Computed values

Calculations on a top Pd atom (originally bonded to 4 Cl) carrying 1 C2H5 (the surface has 1 Cl fewer) on α-PdCl₂(110) (lateral cell area of 1.55 nm²) with r2SCAN+rVV10 yield a Bader partial charge on the palladium atom of 0.55 e, a total ligand charge from Bader analysis of 0.00 e, an outward displacement of the Pd atom of 0.02 Å, a bond length from the Pd atom to its nearest bonded surface atom of 2.33 Å and a number of bonds still linking the Pd atom to the surface of 3. With r²SCAN, we obtain for the point defect Pdᵢ in monoclinic ScAl₇N₈ (Cm) (atomically ordered alloy) a QTAIM charge of the Pd atom with the defect in the -2 charge state of -1.47 e.